Calculations on Ba3Sr3Sn2Te8 (space group Pm) with PET-OMAD-S (machine-learned potential) yield an atomic volume of 37.6 Å3/atom.
Calculations on Ca2Zn3 (space group Immm) with BLYP yield an electronic DOS in a window of about ±0.2 eV centered on the Fermi energy of 0.599 states/eV per atom.
With HSE, we obtain for the (11-20) surface of KNaTeBr6 (space group P312) (14.7 Å film) (remark: doubtful: it includes the strain energy of another functional's geometry) a surface energy γ of 0.19 J/m2.
With r²SCAN, we obtain for Sr4Ta2PN5 (space group C2/c) (far pair) a pair interaction energy (negative = attractive) of -0.499 eV.
Calculations on the (010) surface of FeSeO (space group P2_1/c) (10.3 Å film) with r²SCAN yield an electronic DOS in a window of about ±0.2 eV centered on the Fermi energy of 0.513 states/eV per atom, a degree of spin polarisation around E_F of -21.85 % and a largest atomic spin magnetic moment of 3.615 μB.
With PET-OMat-S (machine-learned potential), we obtain for LaPdAuAg (space group R3m) an atomic volume of 22.6 Å3/atom.
Calculations on a Zn dopant on an In site in MgRh3In2 (space group P-3m1) (1 in 12) with HISS yield an electronic DOS in a window of about ±0.4 eV centered on the Fermi energy of 0.241 states/eV per atom.
Calculations on Zn4SSeTe2 (space group I-42m) with PET-MAD-S 1.6 (machine-learned potential) yield a B_0 of 55 GPa.